Computed values

Calculations on the rubidium silver mercury fluoride RbAg$_2$Hg$_2$F$_7$ (Immm) with r²SCAN + SOC yield a valence spin splitting of 0.00 meV, a valence spin splitting coefficient α of 0.00 eV Å, a conduction spin splitting of 0.00 meV and a conduction spin splitting coefficient α of 0.00 eV Å. With r²SCAN+U+rVV10, we obtain for the thallium cadmium iron chloride TlCdFe$_2$Cl$_8$ (P1) an energy of formation of -1.13 eV/atom.